First-principles data

Within PBEsol ΔSCF on r2SCAN+rVV10 geometries, a surface Pt atom (bonded to 9 Pt, and to C of the adsorbate; 0.1 Å above the adsorbate-free surface's top heavy atom; one of 2 alike) beside the adsorbed product of the step Ni(CO)4 → Ni(CO)3* + CO* on bare Pt(111) (coverage 0.94 per nm²) (remark: its lab check passed, but had no case like this; the program warned about the relaxation's electronic state; the product may have lower forms) is found to have a Pt 4f7/2 binding energy (referenced to the Fermi level, calibrated to one measured line) of 71.17 eV and a Pt 4f7/2 binding energy shift relative to the substrate peak of 0.10 eV.